* Sc$_5$InN$_6$ [C2/m, monoclinic], (100) slab, film thickness 9.6 Å: GGA-PBEsol electron affinity 2.94 eV